First-principles data

We ran GGA-PBEsol on a sheet of Sb2SeTe2 and found that its ionization energy is 4.95 eV.
Measurements on SiO2 (amorphous) find an ionisation energy of 9.4 eV. We ran GGA-PBE on the (0001) surface plane of alpha-quartz silicon(IV) oxide (5.5 Å slab) and found that its ionization energy is 8.29 eV.
When the (11-20) surface of Ga2Al2SbAs3 (R3m) (4.1 Å film) is calculated with DFT-LDA, the ionization energy is 5.40 eV.
Measurements on SnS2 (P-3m1) find an ionisation energy of 6.44 eV (single crystal, 300 K, slight surface contamination, possible band bending, XPS). We ran r²SCAN+D3(BJ) on the (110) surface plane of stannic sulfide (SnS2) (No. 122) (9.5 Å slab) and found that its ionization energy is 6.49 eV.
We ran GGA-PBE on the (010) surface plane of hafnium(IV) silicate (HfSiO4) (No. 65) (9.8 Å slab) and found that its ionization energy is 7.04 eV.
When the (11-20) surface of CdZnS2 (P3m1) (3.9 Å film) is calculated with WC, the ionization energy is 6.22 eV.
We ran SCAN on the (11-20) surface plane of anti-CdCl2-type dicesium oxide (No. 166) (4.1 Å slab) and found that its ionization energy is 1.98 eV.
We ran GGA-PBEsol on the (11-20) surface plane of AlBN2 (No. 156) (8.6 Å slab) and found that its ionization energy is 5.17 eV.
When a (001) film of KF (about 14 Å thick, with Rb for the outermost K) is calculated with r²SCAN, the ionization energy is 5.75 eV.
When the (001) surface plane of caesium triiodide (CsI3) (No. 62) (15.7 Å slab) is calculated with HSE06@PBE, the ionization energy is 6.60 eV.
We ran HSE06@PBE on a sheet of ReAg2Cl6 (R-3) (1 layer) and found that its ionization energy is 7.29 eV.
When the (0001) surface of geikielite (MgTiO3) (R-3) (4.6 Å film) is calculated with GGA-PBEsol, the ionization energy is 5.02 eV.
When a sheet of BN (Fmm2) (1 layer) is calculated with revPBE, the ionization energy is 5.74 eV.
When the (111) surface of CaCl2 (Fm-3m) (7.6 Å film) is calculated with HSE06@PBE, the ionization energy is 8.31 eV.
We ran r²SCAN on the (110) surface plane of ReTaS2Te2 (No. 44) (5.1 Å slab) and found that its ionization energy is 4.88 eV.
When the (10-10) surface of GaAl5N6 (P31m) (4.7 Å film) is calculated with DFT-LDA, the ionization energy is 5.70 eV.